DFT results

Rb2SrPu2O7 [Aem2, orthorhombic]
functional: r2SCAN+U
rubidium electric field gradient (V_zz): -3.25 ×10²¹ V/m²
(V_xx − V_yy)/V_zz at the Rb site: 0.21
magnitude of e²qQ/h at the Rb site: 10.5 MHz
Rb NQR frequency ν_NQR (highest line): 5.28 MHz
strontium electric field gradient (V_zz): 6.02 ×10²¹ V/m²
(V_xx − V_yy)/V_zz at the Sr site: 0.13